First-principles data

We ran DFT-r2SCAN on CrTaEuB6 (#44) (remark: the magnetic order is undecided) and found that its net moment is 0.00 μB per atom.
When beta-TiLi2O3 (#15) is calculated with GW (G₀W₀@r2SCAN), the calculated band gap is 5.34 eV.
We ran DFT-r2SCAN on PbCs4O4 (#2) and found that its density is 5.53 g/cm³, its energy above competing phases is -65 meV/atom and its cohesive energy is 3.24 eV/atom.
We ran r2SCAN+rVV10 on AlTlSi2S6 (#1) and found that its net moment is 0.00 μB per atom.